Simulation summary

Calculations on Gd₃CoAu (space group C2/m) with PBE+U yield a magnetic moment of 4.5 μB/atom. With r²SCAN, we obtain for HfVCSi (space group R3m) a magnetic moment of 0.2 μB/atom.